Simulation summary

tetragonal Al1 Ba1 F1 Te2 in P4/mmm, no. 123; r2SCAN+rVV10; D(E) averaged from about 0.2 eV below to about 0.2 eV above E_F: 0.212 states/eV per atom
rhombohedral Mo3 S5 Se1 in R3, no. 146, in the Sn₃S₅Se lattice; rMS-RPBEl; calculated E_g: 0.46 eV